Calculated properties

Q: What does r²SCAN on HSE06 geometries give for a Ge–Zn defect pair (GeAl–ZnAl) in alpha-Al2O3 (charge +1, spin 1/2, about C1 symmetry, nucleus: O with 3 Al at 1.85 to 1.95 Å and 1 Zn at 1.93 Å, 2.7 Å from the atom with the most spin)?
A: The quadrupole coupling eQVzz/h of ¹⁷O is -3.65 MHz and the net spin on the atom (in its Voronoi cell) is 0.142 electrons.

Q: What does r²SCAN on HSE06 geometries give for a B–Na defect pair (B_Si–Na_i) in low quartz (SiO2) (charge +1, spin 1/2, about C1 symmetry, nucleus: O with 1 Si at 1.67 Å and 1 Na at 2.26 Å, with the most spin) (remark: not fully relaxed)?
A: The quadrupole coupling eQVzz/h of ¹⁷O is -14.6 MHz and the net spin on the atom (in its Voronoi cell) is 0.863 electrons.